Task: estimate the optB86b-vdW result for ScIn2Al2N5 (Cm, no. 8).
Answer: CBM effective mass 0.27 m_0